[r2SCAN+rVV10] NaTlNpTe3 (P21/m): formation energy = -0.9 eV atom⁻¹
[r²SCAN] Zr4CSb2N (P-3m1): formation energy = -1.1 eV atom⁻¹